Within TM, neutral hydrogen in an interstitial position in Cu2GeTe3 [#9] (36-atom cell) is found to have an average DOS within approximately ±0.4 eV of the Fermi level of 0.267 states/eV per atom.